Computed values

Compound	Space group	Functional	Formation enthalpy [eV/atom]
trigonal Ta(BO3)(TeO3)	P31c	r2SCAN+rVV10	-2.30